According to r2SCAN, monoclinic PdKCsO2 (C2/m, monoclinic) has a Cs-site bond length averaged over the 17 nearest neighbours of 3.339 Å.